Calculated properties

[DFT-r2SCAN] Ga1 O3 Sc1 in C2/c, no. 15, hydrogen dopant on an oxygen site (next to 1 Ga and 2 Sc), 1 in 24: total spin moment ms of the cell = 1 μ_B, largest local magnetic moment (spin contribution) = 0.136 μ_B
[DFT-r2SCAN] ordered Sr2AlGeAs0.5P0.5 in Pm, no. 6: transverse sound velocity vt of the polycrystalline aggregate = 2.424 km s⁻¹, Debye temperature ΘD from the average sound velocity = 260.1 K
[SOGGA] Ir1 P1 Te1 in Pmn21, no. 31 (remark: doubtful): mean clamped-ion dielectric constant = 18.32, long-wavelength index of refraction (isotropic average) = 4.281
[DFT-r2SCAN] P1 Pt3 Y1 in Pm, no. 6, selenium dopant on a phosphorus site, 1 in 6: density of states N(E) averaged over approximately EF ± 0.4 eV = 0.462 states/eV per atom
[SevenNet-l3i5 (machine-learned potential)] Ba3 O9 Ta2 Zr1 in P4/mmm, no. 123, sulfur dopant on an oxygen site (site 2 of 4), 1 in 18: energy of substitution = 3.60 eV
[DFT-HSE06] Ir2 Nb1 W1 in Pmmm, no. 47, neutral missing niobium atom, 32-atom cell, from the pure elements (remark: doubtful: it includes the strain energy of another functional's geometry): energy of formation = 4.31 eV
[DFT-r2SCAN] zinc telluride (ZnTe) in P6422, no. 181, (11-20) surface plane, 7.1 Å film: valence band maximum below the vacuum level = 4.94 eV [measured: ZnTe (phase not stated): ionisation energy = 5.76 eV (photothreshold)]
[DFT-r2SCAN] Al1 Au1 Ca1 in P4/nmm, no. 129, (100) surface plane, 15.0 Å film: E_vac − EF = 3.48 eV
[DFT-PBEsol] N1 Sc2 Sn1 in P63/mmc, no. 194, neutral nitrogen self-interstitial, 32-atom cell: density of states N(E) averaged over approximately EF ± 0.4 eV = 0.352 states/eV per atom
[HISS] As1 H1 Sr1 in P21/m, no. 11, (110) surface plane, 6.3 Å film: theoretical Eg (direct) = 2.268 eV
[DFT-HSE06] Hf1 Pd1 Sb1 in Pnma, no. 62, (010) surface plane, 6.5 Å film: theoretical electronic band gap = 0.00 eV
[r2SCAN+D3(BJ)] Bi1 C2 Ga1 Sc4 in P-6m2, no. 187, (11-20) surface plane, 8.4 Å film: E_vac − EF = 2.81 eV
[MACE-MPA-0 (machine-learned potential)] lanthanum sesquioxide (La2O3) in R-3c, no. 167: bulk elastic modulus = 99 GPa [measured: La2O3 (A-type hexagonal, P-3m1): bulk modulus = 113 GPa]
[r2SCAN+rVV10] Mn3 O6 W1 in R3, no. 146, neutral missing oxygen atom (site 2 of 2), 40-atom cell, from the pure elements (remark: doubtful: it includes the strain energy of another functional's geometry): energy of formation = 5.41 eV
[vdW-DF-cx] Bi4 Ge1 S1 Te6 in P-3m1, no. 164, selenium dopant on a tellurium site (site 3 of 3), 1 in 18 (remark: doubtful: it includes the strain energy of another functional's geometry): energy of substitution = -0.22 eV
[DFT (LDA)] Ni2 Rh1 Ta1 in Amm2, no. 38: density of states N(E) averaged over approximately EF ± 0.4 eV = 0.492 states/eV per atom